Within r2SCAN+rVV10, C12H13ClN2O [Pmn21, #31] is found to have a heat of formation of -0.2 eV atom⁻¹.
Within r2SCAN+rVV10, Rb3GaCl6 [Cmc21] is found to have a heat of formation of -1.9 eV atom⁻¹.
Within r2SCAN+rVV10, Ba4AuI2Cl [P2/m] is found to have a heat of formation of -1.5 eV atom⁻¹.
Within r2SCAN, PaPu6O12 [R-3, #148] is found to have a heat of formation of -3.6 eV atom⁻¹.
Cs2LiGdCl6 elpasolite was studied in r2SCAN+rVV10, where its heat of formation equals -2.5 eV atom⁻¹.
Nb2FePtSn2 [I-42d, #122] was studied in r2SCAN, where its heat of formation equals -0.4 eV atom⁻¹.
Within r2SCAN, CsKNpO4 [I4mm] is found to have a heat of formation of -2.7 eV atom⁻¹.
Ru5Pt [P-62m, #189] was studied in r2SCAN, where its heat of formation equals 0.0 eV atom⁻¹.
Within r2SCAN, Hf2ZnN [R-3m, #166] is found to have a heat of formation of -1.0 eV atom⁻¹.
Within r2SCAN, CoNi4Pt3 [C2/m, #12] is found to have a heat of formation of -0.1 eV atom⁻¹.
Ba2ZnInN [P21/m, #11] was studied in r2SCAN+rVV10, where its heat of formation equals -0.5 eV atom⁻¹.
Ti4Zn3In [P4/mmm, #123] was studied in r2SCAN, where its heat of formation equals -0.3 eV atom⁻¹.